Simulation summary

## beta-Sn-type indium monoantimonide, Hg-on-In substitution, under -1% of biaxial strain in the (001) plane, 25% Hg
PBEsol+D3(BJ) results
electronic density of states near the Fermi level (within about 0.4 eV): 0.409 states/eV per atom

## germanium disulphide (GeS<sub>2</sub>) (space group P4<sub>2</sub>/nmc), nanosheet, 1 layer
LDA results
ionization potential (IP): 5.75 eV